| Compound | Space group | System | Functional | Remark | Density of electronic states g(E) within roughly 0.2 eV on either side of the Fermi level [states/eV per atom] | Spin polarisation in the vicinity of the Fermi level [%] | Maximum spin magnetic moment on a single atom [μ_B] |
|---|---|---|---|---|---|---|---|
| Ti6IrCo | I4/mmm, no. 139 | (100) surface, t_film = 8.5 Å | r²SCAN | doubtful | 0.867 | 11.34 | 1.464 |